rock-salt scandium mononitride [Fm-3m], (001) biaxial strain, ε = -0.75% by DFT-PBE -> total energy per atom referenced to zero strain 2.032 meV/atom, mean in-plane stress σ_∥ (positive = tensile) -3.464 GPa
Sn2Si3Ge5 [R3m], under uniaxial strain of -0.75% in the [0001] direction by PET-OMAD-S (machine-learned potential) -> total energy per atom referenced to zero strain 0.410 meV/atom, uniaxial tensile stress (negative in compression) -0.744 GPa
Ba2ZrTiO6 [Amm2], +1.12% shear strain between [010] and [100] by rigid-ion Morse (force field) (remark: doubtful) -> total energy per atom referenced to zero strain 0.550 meV/atom, τ 1.136 GPa
collapsed tetragonal Ca122 [I4/mmm], -2.4% (110) biaxial strain, out-of-plane dimension fixed by PET-OMat-S (machine-learned potential) -> total energy per atom referenced to zero strain 12.61 meV/atom, mean in-plane stress σ_∥ (positive = tensile) -5.479 GPa
SnSiO4 [Cmmm], -1.5% biaxial strain in the (001) plane by SevenNet-0+D3(BJ) (machine-learned potential) -> total energy per atom referenced to zero strain 5.816 meV/atom, mean in-plane stress σ_∥ (positive = tensile) -6.245 GPa
CuRhCs4C4 [P-3m1], (11-20) biaxial strain, ε = +4.5% by PET-OMat-S (machine-learned potential) -> total energy per atom referenced to zero strain 34.15 meV/atom, mean in-plane stress σ_∥ (positive = tensile) 3.782 GPa
VP2O7 [P2_1/c], (001) biaxial strain, ε = -1.6% by PET-OMat-S (machine-learned potential) -> total energy per atom referenced to zero strain 2.200 meV/atom, mean in-plane stress σ_∥ (positive = tensile) -1.506 GPa
cubic antiperovskite SnCa3O, (001) biaxial strain, ε = +1.5% by optB86b-vdW -> total energy per atom referenced to zero strain 3.609 meV/atom, mean in-plane stress σ_∥ (positive = tensile) 1.807 GPa
Si2GeO6 [C222], +2.25% biaxial strain in the (001) plane by SevenNet-l3i5 (machine-learned potential) -> total energy per atom referenced to zero strain 5.400 meV/atom, mean in-plane stress σ_∥ (positive = tensile) 2.596 GPa
Pb4S2SeTe [R3m], (0001) biaxial strain, ε = -2% by MACE-MPA-0 (machine-learned potential) -> total energy per atom referenced to zero strain 4.517 meV/atom, mean in-plane stress σ_∥ (positive = tensile) -1.211 GPa
tantalum arsenide [I4_1md], (110) biaxial strain, ε = -3% by DFT-PBEsol -> total energy per atom referenced to zero strain 46.30 meV/atom, mean in-plane stress σ_∥ (positive = tensile) -15.49 GPa
Ga3ScMg2O8 [Cm], (001) biaxial strain, ε = +1.5% by MACE-MPA-0+D3(BJ) (machine-learned potential) -> total energy per atom referenced to zero strain 3.113 meV/atom, mean in-plane stress σ_∥ (positive = tensile) 2.944 GPa
Sr3ZrTi2O9 [Cmmm], -1.5% biaxial strain in the (001) plane by DFT (LDA) -> total energy per atom referenced to zero strain 8.007 meV/atom, mean in-plane stress σ_∥ (positive = tensile) -6.884 GPa
lanthanum(III) oxide [P6/mmm], (0001) biaxial strain, ε = -2% by MACE-MPA-0 (machine-learned potential) -> total energy per atom referenced to zero strain 9.698 meV/atom, mean in-plane stress σ_∥ (positive = tensile) -3.460 GPa
Sb8Se3Te [P3m1], (0001) biaxial strain, ε = -1.2% by DFT-PBEsol -> total energy per atom referenced to zero strain 1.683 meV/atom, mean in-plane stress σ_∥ (positive = tensile) -0.893 GPa
Ga2In2N3As [Pm], under uniaxial strain of +0.75% in the [100] direction by PET-OMAD-S (machine-learned potential) -> total energy per atom referenced to zero strain 0.480 meV/atom, uniaxial tensile stress (negative in compression) 1.283 GPa
Mg3CdO4 [Cm], shear strain of +5.4% between the [010] and [001] directions by DFT-PBE -> total energy per atom referenced to zero strain 4.432 meV/atom, τ 1.972 GPa
L12 Ni3Fe [Pm-3m], +2% biaxial strain in the (001) plane, other dimensions held by MACE-MPA-0 (machine-learned potential) -> total energy per atom referenced to zero strain 12.11 meV/atom, mean in-plane stress σ_∥ (positive = tensile) 8.226 GPa
zinc-blende aluminium phosphide [F-43m], (001) biaxial strain, ε = +1.5% by GFN1-xTB (tight binding) -> total energy per atom referenced to zero strain 2.896 meV/atom, mean in-plane stress σ_∥ (positive = tensile) 1.396 GPa
W2S3Se, free-standing 2D crystal, +0.5% in-plane uniaxial strain perpendicular to the shortest lattice vector by GFN1-xTB (tight binding) -> total energy per atom referenced to zero strain 0.260 meV/atom, 2D uniaxial stress σ (positive in tension) 0.549 N/m
HfTi2O5 [Cm], (001) biaxial strain, ε = -2.4% by MACE-MPA-0 (machine-learned potential) -> total energy per atom referenced to zero strain 6.021 meV/atom, mean in-plane stress σ_∥ (positive = tensile) -3.956 GPa
monoclinic GaInO3 [C2/m], -1.5% [010] uniaxial strain, lateral dimensions fixed by PET-OMAD-S (machine-learned potential) -> total energy per atom referenced to zero strain 2.499 meV/atom, uniaxial tensile stress (negative in compression) -4.358 GPa
IrTiO4 [Cmmm], shear strain of +5.4% between the [010] and [100] directions by MACE-MPA-0 (machine-learned potential) -> total energy per atom referenced to zero strain 2.912 meV/atom, τ 1.534 GPa
Ta2As3P [Cm], under uniaxial strain of +2% in the [001] direction by DFT-PBEsol -> total energy per atom referenced to zero strain 5.378 meV/atom, uniaxial tensile stress (negative in compression) 4.962 GPa